Simulation summary

| Formula | Case | Functional | Remark | Result |
|---|---|---|---|---|
| a-SiO₂ (4.1 OH/nm²) | reaction O-H* + Ru(EtCp)2 → O-Ru(EtCp)* + EtCpH (Ru(EtCp)2 = bis(ethylcyclopentadienyl)ruthenium) at a full inhibitor layer of methanesulfonic acid (bound by MeSO3H + OH* → CH3SO3* + H2O; 3.4 per nm²), 10 Pa gas pressure, 1.45 nm² cell | transition-state theory on HSE06-D3(BJ)//r2SCAN+rVV10 | not checked against measurements; a spectator ligand has slipped on or left its metal; one patch of a glass that a learned potential made; the slab has a lower form; with estimated vibrations | Arrhenius parameter E_a for the rate constant from the adsorbed state at 250 °C 4.00 eV; log10 of the rate constant from the adsorbed state in s⁻¹ at 250 °C -27.5; log10 γ (γ = reaction probability per collision) at 250 °C -39.1 |
| the gas-phase dissociation Si(SiMe3)F3⁻ → SiF3⁻ + SiMe3 | - | ωB97M-V//ωB97X-D3(BJ) | not checked against measurements; the ion is at best metastable; a dipole-bound anion wouldn't show in this basis | dissociation energy (T = 0 K) 0.81 eV |